Computed values

PET-OMAD-S (machine-learned potential) run on Y6P3TeS2 in #12 finished: arithmetic mean of the Voigt and Reuss shear moduli = 52.12 GPa, VRH Young's modulus = 130.5 GPa, maximum zone-centre phonon frequency ω_max of the modelled cell = 357.1 cm^-1, mixing enthalpy with respect to R-3m Y2PTe and R-3m Y2PS = 30.98 meV/atom, Hill-averaged Poisson ratio = 0.252, polycrystalline longitudinal sound velocity = 5.586 km/s
DFT-LDA run on Ga3In3S3Te2Se in #157 finished: volume = 26.2 Å³ per atom